{"formula": "Mg₂HgZnSe₄", "sg": "I-42m, no. 121", "xc": "DFT-HSE06", "calculated VBM–CBM gap [eV]": 2.1}
{"formula": "Hf₃OsCu₂", "sg": "P-3m1, no. 164", "xc": "DFT-r2SCAN", "modulus of rigidity (G) [GPa]": 65, "E [GPa]": 171}
{"formula": "CuZn₂AlSe₄", "sg": "I-42m, no. 121", "xc": "DFT-r2SCAN", "net spin moment [μB/atom]": 0.0}
{"formula": "Y4SbTe3", "sg": "Pm-3m", "xc": "r2SCAN+rVV10", "net spin moment [μB/atom]": 0.0}
{"formula": "Ti₂Cu(1 1 0) slab", "sg": "I4/mmm, no. 139", "xc": "DFT-r2SCAN", "WF [eV]": 4.0}
{"formula": "Ga6S7", "sg": "P21/m", "xc": "DFT-HSE06", "calculated VBM–CBM gap [eV]": 1.2}
{"formula": "Ta₅GaSn₂", "sg": "I4/mcm, no. 140", "xc": "DFT-r2SCAN", "ΔE_f [eV atom⁻¹]": -0.1}
{"formula": "InSnSe", "sg": "R-3m", "xc": "r2SCAN+rVV10", "modulus of rigidity (G) [GPa]": 14, "E [GPa]": 38}